Calculated properties

the gas-phase reaction ZnH(NEtMe) → ZnH2 + MeN=CHMe
functional: PBE0-D3(BJ)
remark: not checked against measurements
enthalpy of activation, ΔH‡, at T = 298 K for one step: 160.9 kJ/mol
ΔS‡ (298 K, 1 bar), one step: 1 J/(mol K)